First-principles data

HSE06-D3(BJ)//r2SCAN+rVV10 run on hydroxylated α-cristobalite SiO2(101) with 4.9 single silanols per nm², reaction O-Ni(iPr-amd)* + H2O + H2O → O-Ni(OH)* + HiPr-amd + H2O (co-reactant's ligand exchange; following O-H* + Ni(iPr-amd)2 → O-Ni(iPr-amd)* + HiPr-amd; the grafted Ni is bonded to one O and one OH of the surface; iPr-amd = N,N'-diisopropylacetamidinato), surface cell area 1.63 nm² (remark: not checked against measurements; the reference surface isn't in its lowest form; the reference surface relaxed to a lower form) finished: E_ads of both co-adsorbed molecules before reaction (negative if bound) = -1.63 eV, ΔE_rxn from the separated reactants to the separated products = 0.50 eV, energy of the adsorbed products relative to the separated reactants, before desorption = -1.50 eV, E_des (both gaseous products together) = 2.01 eV
DD-PBE0 run on a-In-Ga-Mg-O (In:Ga:Mg = 1:1:1) containing an H_i defect, 154-atom cell, configuration 1 (remark: a learned potential made the glass; the activation energy is too high, to judge by measurements on In-Ga-Zn oxides; corrected for the glass's own relaxation) finished: long-range migration barrier from the lowest-energy site, charge state +1 = 1.61 eV
transition-state theory on r2SCAN+rVV10 run on a single V adatom on monolayer MoTe2 (remark: this method missed its lab check on barriers; the program warned about an electronic state) finished: site-to-site jump frequency per path along the easiest direction at 25 °C = 30000 s⁻¹, site-to-site jump frequency per path along the easiest direction at 100 °C = 1.6e+06 s⁻¹, site-to-site jump frequency per path along the easiest direction at 250 °C = 1.5e+08 s⁻¹, site-to-site jump frequency per path along the easiest direction at 400 °C = 1.8e+09 s⁻¹
RPBE on rescaled r2SCAN geometries run on RuSi (space group Pm-3m), I trapped at a vacancy of Ru (remark: not checked against measurements; the small cell strains the interstitial, raising its energy) finished: log10 of the vacancy concentration per host atom required to trap 50% of the I at 100 °C = -64.0, log10 of the vacancy concentration per host atom required to trap 50% of the I at 400 °C = -35.2, log10 of the vacancy concentration per host atom required to trap 50% of the I at 800 °C = -21.8
ωB97M-V//r2SCAN+rVV10 run on a-HfOF2, reaction Hf* + 4 F* + 4 HCOOH(g) → Hf vacancy + Hf(HCOO)4(g) + 4 HF(g) at a top Hf atom (originally bonded to 6 F), surface unit cell of 1.39 nm² (remark: r2SCAN+rVV10 missed its lab check on which materials etch; one site of one small amorphous model) finished: net reaction energy per atom removed = 3.54 eV
r2SCAN+rVV10//rev-vdW-DF2 run on Co(acac)2 adsorbed on Si-terminated CoSi2(111) precovered with 4.7 I per nm², 1.49 nm² cell, acac: acetylacetonate (remark: the same calculation in rev-vdW-DF2 missed its lab check on clean surfaces; may be bound too weakly, as this method favours another spin) finished: binding energy to the surface (negative if bound) = -0.82 eV
RPBE on r2SCAN geometries run on fluorinated bixbyite In2O3(111), with 3.4 bridging F per nm², recoil ejection of O from the surface, kick 25° from the outward normal at a random open azimuth to the O atom, which has 3 O-In bonds to the surface and lies 0.63 Å below the highest atom, 1.78 nm² cell at 0 K (remark: not checked against measurements) finished: frozen-geometry removal energy E_rem of neutral O = 5.55 eV
r2SCAN molecular dynamics run on clean Ru(0001) + 1.3 O/nm², recoil ejection of Ru from the surface, kick along the outward normal to Ru, 9 Ru-Ru and 1 Ru-O bonds to the surface, 1.09 Å below the highest atom, 0.76 nm² cell at 0 K, one trajectory at 9.393 eV recoil finished: restoring force F acting on the recoiling Ru atom at 13.97 fs = 3.74 eV/Å, restoring force F acting on the recoiling Ru atom at 25.96 fs = 2.29 eV/Å, restoring force F acting on the recoiling Ru atom at 41.66 fs = 2.58 eV/Å, restoring force F acting on the recoiling Ru atom at 59.2 fs = 2.64 eV/Å, restoring force F acting on the recoiling Ru atom at 77.2 fs = 2.16 eV/Å, restoring force F acting on the recoiling Ru atom at 101.2 fs = 1.80 eV/Å
DFT-HSE06 run on interstitial In near the interface of amorphous HfO2 on amorphous In3GaZn2O8, 1.0 Å into the amorphous HfO2 from interface 1, bonded to 4 O at charge +3, bonded to 1 In + 3 O at charge +1 (remark: one site in one model; includes a wider rearrangement of the stack; not converged with the cell's size; this method missed its lab check) finished: thermodynamic charge-state transition energy (+3/+1) measured from the valence band top of amorphous In3GaZn2O8 = 1.73 eV, E_CBM(a-In3GaZn2O8) − ε(+3/+1) = 0.53 eV, thermodynamic charge-state transition energy (+3/+1) measured from the valence band top of amorphous HfO2 = 2.15 eV, E_CBM(a-HfO2) − ε(+3/+1) = 3.40 eV
HSE06 at r2SCAN's lattice run on β-Ga2O3 (space group #12), P atom occupying an O lattice site, charge -1, at a 3-fold site of O, Cs symmetry, atom: the defect's P, with 5 Ga as neighbours finished: highest single-atom vibrational wavenumber with all other atoms frozen = 474 1/cm
r2SCAN+rVV10 run on rocksalt MgO with 2 Zr_Mg and 2 V_Mg per 16 f.u., lowest-energy config. found, stress = 0, SG C2/m, pseudocubic a ≤ b ≤ c (remark: not checked against measurements) finished: cell length a = 4.158 angstrom, cell length b = 4.286 angstrom, lattice parameter c = 4.286 angstrom, volume per formula unit = 19.09 Å3, largest departure of a unit-cell angle from 90° = 0.6 deg
rev-vdW-DF2 run on the reaction Si2Cl6* → SiCl2SiCl3* + Cl* on Si-terminated IrSi(011) (axes b < a < c) precovered with 5.1 F per nm², 1.57 nm² cell (remark: this method missed its lab check on clean surfaces' barriers; the saddle has no imaginary mode on a rigid slab; it binds differently on the clean surface) finished: transition-state destabilization relative to the clean surface, both energies referenced to the gas (positive = less stable) = 0.74 eV
DD-r2SCAN run on cubic ZnSe, interstitial H, spin magnetic moments of 0 and 1 μB in charge states +1 and 0, respectively (remark: a lower electronic state was found; one charge is never the lowest (negative U); one vibration describes it poorly; from an extrapolated curve; such barriers missed their lab check, and real ones can be far lower) finished: classical barrier for electron capture at charge state +1 (configuration-coordinate diagram) = 0.25 eV, ΔE_b for e⁻ capture (Marcus), initial charge state +1 = 0.32 eV, hole capture barrier from Marcus theory (initial charge state 0) = 0.00 eV
HSE06 on r2SCAN geometries run on a-InZnO (In:Zn = 1:5), Zn atom (bonded to 4 O; 2.48 Å from the defect) at interstitial H (charge -1; as a hydroxyl; nearest metals Zn at 2.3 Å, Zn at 2.3 Å, Zn at 2.5 Å, Zn at 2.5 Å and In at 2.6 Å) (remark: such values missed their lab check; a learned potential made the glass; it may ionize in a larger cell; metals trap two of the electrons, and in HSE06 such forms are almost never as stable as charge +1; the sign means little, as η is near 1) finished: nuclear quadrupole coupling constant C_Q of ⁶⁷Zn = -17.5 MHz
transition-state theory on HSE06-D3(BJ)//r2SCAN+rVV10 run on OH-terminated amorphous Ta2O5 (4.7 OH/nm²), reaction O-H* + O-AlMe2* → (O)2AlMe* + CH4 (later ligand exchange; following O-H* + AlMe3 → O-AlMe2* + CH4; the grafted Al is bonded to one O and one OH of the surface), surface cell area 1.27 nm² (remark: r2SCAN+rVV10 missed its lab check on barriers; one patch of a glass that a learned potential made) finished: log10 of the rate constant in s⁻¹ at 100 °C = -0.7, log10 of the rate constant in s⁻¹ at 200 °C = 2.1, log10 of the rate constant in s⁻¹ at 300 °C = 3.8, log10 of the rate constant in s⁻¹ at 400 °C = 5.1
RPBE//rev-vdW-DF2 run on reaction Mo((CH3)3CN)2(N(CH3)2)2* + O* → Mo(CH3C(CH2)(CH3)N)((CH3)3CN)(N(CH3)2)2* + OH* on Mo(321) precovered with 7.8 O per nm², 1.67 nm² surface supercell (remark: the layer rearranges into a higher form than its reference, and a lower one may exist; the clean surface's cell may differ in width) finished: transition-state destabilization relative to the clean surface, both energies referenced to the gas (positive = less stable) = 1.99 eV
ωB97M-V//ωB97X-D3(BJ) run on gas-phase protolysis Ru(EtCp)(dmpd) + HI → Ru(dmpd)I + EtCpH, EtCpH: 1-ethylcyclopentadiene, dmpd: 2,4-dimethylpentadienyl (remark: a structure keeps a stray imaginary mode) finished: Eckart transmission coefficient for the highest-energy transition state at 100 °C = 1, Eckart transmission coefficient for the highest-energy transition state at 200 °C = 1, Eckart transmission coefficient for the highest-energy transition state at 300 °C = 1, Eckart transmission coefficient for the highest-energy transition state at 400 °C = 1
PBEsol on HSE06 geometries run on monoclinic HfO2 (space group P21/c), Lu on Hf's site next to Nb on Hf's site, charge -1, spin 1/2, about C1 symmetry, nucleus: Nb with 7 O at 2.00 to 2.27 Å, part of the defect and with the most spin (remark: transition-metal guests' couplings missed their lab check; the orbital term is left out, and may be large) finished: dipolar ⁹³Nb hyperfine coupling T (A∥ = A_iso + 2T) = 81.5 MHz
transition-state theory on RPBE//r2SCAN+rVV10 run on β-Si3N4(0001) with 6.0 NH2 and 6.0 NH per nm², etch step (*N)2(*NH)Si(OCH3) + HCl(g) → (*N)2(*NH)SiCl + CH3OH(g) (HCl replacing OCH3), 1.50 nm² cell (remark: r2SCAN+rVV10 missed its lab check on barriers; a higher saddle may lie on the way; a proton is already shared or passed in the adsorbed state; the saddle may be that of another motion) finished: log₁₀[k(25 °C)/s⁻¹] for reaction from the adsorbed complex = -19.1, log₁₀[k(250 °C)/s⁻¹] for reaction from the adsorbed complex = -5.0, log₁₀[k(600 °C)/s⁻¹] for reaction from the adsorbed complex = 2.5
r2SCAN+rVV10 run on wurtzite GaN with 4.17% of the anions replaced by As, variable-cell relaxation to zero stress, Ga48N46As2 supercell (remark: the same calculation in HSE06 missed its lab check) finished: calculated E_gap (counting any defect levels) = 1.80 eV
DFT-r2SCAN run on F-decorated V_O near the interface of SiO2 on Si0.75Ge0.25(110) strained to match Si, 0.3 Å from interface 1 on the amorphous SiO2 side (remark: one site in one model; not checked against measurements) finished: passivation reaction energy relative to F2 molecules, with the Fermi level at Si0.75Ge0.25 midgap (negative if exothermic) = -3.32 eV, ΔE_r of passivation by HF releasing 1/2 H2 (ΔE_r < 0 exothermic), E_F = midgap of Si0.75Ge0.25 = -0.50 eV
DFT-HSE06 run on SiO2-covered Si(001) strained by 1.5% in biaxial compression, Si atom (bonded to 3 Si at 2.37 Å; 2.2 Å from the defect's centre; 3.3 Å into the Si from the interface) at a Si vacancy (charge -2; 2.1 Å into the Si from the interface) in a stack (remark: one small model of the interface) finished: ground-state intrinsic atomic orbital charge q_IAO of Si = -0.23 e
HSE06 on r2SCAN+rVV10 geometries run on an antiparallel bilayer of MgBr2 on SnSe2 in AbC AcB stacking, sites lettered from the bottom, anions in capitals, strained to a common lattice (remark: not checked against measurements) finished: calculated E_gap = 1.49 eV
RPBE on rescaled PBEsol geometries run on Ni (space group #225), unsupported nanowire of diameter 0.59 nm with its axis along [100], made, 9 atoms per period finished: Fermi-level DOS per atom = 2.29 states/(eV atom)
HSE06-D3//r2SCAN+rVV10 run on NO adsorbed on Cl-terminated Ge(100)-(2×1) with one Cl per dimer atom, coverage 0.78 per nm², reacted: its N on 2 Ge, inserted into a surface bond, and in the surface 1 Ge-Ge bond opened (remark: not checked against measurements; other products may be lower) finished: reactive adsorption energy relative to the gas-phase molecule (negative = exothermic) = -0.35 eV
DFT-r2SCAN run on anatase (TiO2), Zn atom occupying a Ti lattice site, spin magnetic moments of 1 and 0 μB in charge states +1 and 0, respectively (remark: the same atoms are lower as another defect; this method missed its lab check) finished: trap level E_t − E_v (0/1+) = 0.18 eV, trap depth E_c − E_t (0/1+) = 2.34 eV
DFT-HSE06 run on wurtzite AlN, complex of a Si atom occupying an Al lattice site and an Al vacancy defect, charge 0, spin 1, about C1 symmetry, nucleus: N with 3 Al at 1.87 to 1.89 Å, with the most spin finished: ¹⁴N HFC principal value A_ii (lowest in magnitude) = -3.50 MHz, nitrogen-14 hyperfine interaction tensor eigenvalue with the middle absolute value = -3.70 MHz, largest-magnitude principal component of the nitrogen-14 hyperfine interaction = 51.2 MHz, core-polarization contribution to the ¹⁴N isotropic hyperfine coupling constant = -18.1 MHz
LAK on r2SCAN geometries run on amorphous In-Ga-Zn-O (In:Ga:Zn = 1:2:1), O atom (bonded to 2 Ga and 1 Zn; 2.91 Å from the defect) at an O vacancy holding one H (charge -1; as H on metal; the missing O was bonded to 2 In and 1 Ga; nearest metals Zn at 1.6 Å, Ga at 1.7 Å, In at 2.3 Å, In at 2.5 Å and In at 3.7 Å) (remark: such values missed their lab check; a learned potential made the glass; metals trap two of the electrons, and in HSE06 such forms are almost never as stable as charge +1) finished: ¹⁷O quadrupole coupling constant (C_Q) = -4.90 MHz
HSE06 on r2SCAN geometries run on a-GaZnO (Ga:Zn = 1:1), Ga atom (bonded to 4 O; to 5 O without the defect; 2.91 Å from the defect) at interstitial H (charge -1; as a hydroxyl; nearest metals Zn at 2.4 Å, Zn at 2.5 Å, Ga at 2.6 Å, Zn at 2.7 Å and Ga at 2.9 Å) (remark: such values missed their lab check; a learned potential made the glass; metals trap two of the electrons; the sign means little, as η is near 1) finished: gallium-71 quadrupolar coupling C_Q = 14.8 MHz
PBEsol ΔSCF on r2SCAN+rVV10 geometries run on clean Cu(100), Si atom (in SiH3; bonded to 3 H, and to 4 Cu of the surface; one of 2 alike) of reacted Si2H6 (split into 2 × SiH3 (on Cu)), at a coverage of 0.99/nm² (remark: its lab check passed, but had no case like this; other products may be lower) finished: Si 2p3/2 binding energy (referenced to the Fermi level, calibrated to one measured line) = 100.03 eV
DFT-r2SCAN run on Ti3SiC2 (space group #194), interstitial Pd finished: q_Bader(Pd) = -1.36 e, μ(Pd) = 0 Bohr magnetons, relaxation volume ΔV_rel = 13.7 Å3, d_min(Pd-Si) = 2.30 angstrom, d_min(Pd-Ti) = 2.51 angstrom
DFT-r2SCAN run on ZB GaAs, complex of a Cu atom occupying a Ga lattice site and a S atom occupying an As lattice site, charge state -1 finished: mean Bader charge per atom for 3 Ga atoms lying 3.0 Å from the defect center = 0.76 e, mean Bader charge per atom for 3 As atoms lying 3.0 Å from the defect center = -0.59 e, mean Bader charge per atom for 6 Ga atoms lying 4.2 Å from the defect center = 0.65 e, mean Bader charge per atom for 3 As atoms lying 5.0 Å from the defect center = -0.67 e